First-principles data

Crystal	Symmetry	Theory	Result
Ti9S2	I41/amd	r²SCAN	volume 16.1 Å³/atom
orthorhombic CuNbS3	#62	r²SCAN	electrons per atom (filled shells, Cu 3d) 9.6; band centre from the valence band top (filled shells, Cu 3d) -2.58 eV; electrons per atom (filled shells, Nb 4d) 3.9; electrons per atom (filled shells, S 3p) 4.5; band centre from the valence band top (filled shells, S 3p) -3.16 eV
NiRhSi4	R-3m	r²SCAN	bulk modulus 172 GPa
cubic BaLaMg4	#216	r²SCAN	bulk modulus 30 GPa